First-principles data

alpha-Al2O3, osmium substituting for aluminum (Os_Al), charge +3, spin 1, about C1 symmetry, nucleus: Al with 6 O at 1.78 to 2.17 Å, 2.92 Å from the atom with the most spin by r2SCAN on HSE06 geometries → quadrupole coupling eQVzz/h of ²⁷Al -4.56 MHz, net spin on the atom (in its Voronoi cell) 0.004 electrons
wurtzite AlN, nitrogen–zirconium defect pair (N_i–Zr_Al), charge -1, spin 1/2, about C1 symmetry, nucleus: Al with 4 N at 1.76 to 1.91 Å, 3.36 Å from the atom with the most spin by r2SCAN on HSE06 geometries (remark: this charge is never the stable one) → quadrupole coupling eQVzz/h of ²⁷Al -8.10 MHz, net spin on the atom (in its Voronoi cell) -0.001 electrons
α-quartz GeO2, nitrogen–aluminum defect pair (N_O–Al_Ge), charge +1, spin 1/2, about C1 symmetry, nucleus: Al with 3 O at 1.68 to 1.89 Å and 1 N at 1.94 Å, part of the defect, 1.94 Å from the atom with the most spin by PBEsol on HSE06 geometries → quadrupole coupling eQVzz/h of ²⁷Al -18.0 MHz, net spin on the atom (in its Voronoi cell) 0.001 electrons
HfZrO4 (space group Pc), Al on Hf's site next to La on Zr's site, polar orthorhombic phase, Hf and Zr in alternate (001) planes, charge -1, spin 1/2, about C1 symmetry, nucleus: Al with 5 O at 1.84 to 1.98 Å, part of the defect, 1.87 Å from the atom with the most spin by PBEsol on HSE06 geometries (remark: this charge is never the stable one) → quadrupole coupling eQVzz/h of ²⁷Al 3.17 MHz, net spin on the atom (in its Voronoi cell) -0.003 electrons
sinoite (Si2N2O), aluminum–aluminum defect pair (Al_Si–Al_Si), charge +1, spin 3/2, about C1 symmetry, nucleus: Al with 1 O at 1.68 Å and 3 N at 1.80 to 1.90 Å, part of the defect, 1.86 Å from the atom with the most spin by DD-PBE0 on HSE06 geometries (remark: the sign means little, as η is near 1) → quadrupole coupling eQVzz/h of ²⁷Al -10.9 MHz
c-Si, gold–aluminum defect pair (Au_Si–Al_Si), charge 0, spin 1, about C3v symmetry, nucleus: Al with 3 Si at 2.43 Å and 1 Au at 2.56 Å, part of the defect, 2.56 Å from the atom with the most spin by r2SCAN on HSE06 geometries (remark: the ground state is unsure) → quadrupole coupling eQVzz/h of ²⁷Al 16.3 MHz, net spin on the atom (in its Voronoi cell) 0.025 electrons
HfO2 (space group Pca2_1), yttrium–aluminum defect pair (Y_Hf–Al_Hf), charge -1, spin 1/2, about C1 symmetry, nucleus: Al with 6 O at 1.90 to 2.04 Å, part of the defect, 1.9 Å from the atom with the most spin by HSE06 (remark: this charge is never the stable one; the electron may be partly the host's own) → quadrupole coupling eQVzz/h of ²⁷Al -4.63 MHz, field-gradient asymmetry η 0.59, net spin on the atom (in its Voronoi cell) -0.010 electrons, net s spin on the atom (in its PAW sphere) -0.003 electrons, net p spin on the atom (in its PAW sphere) -0.005 electrons, net d spin on the atom (in its PAW sphere) -0.001 electrons